formula; space group; case; functional; remark; γ_surf [J m-2]
Li2SnN2; P-3m1; (11-20) surface, 9.8 Å film; revPBE+D3(BJ); doubtful: it includes the strain energy of another functional's geometry; 2.23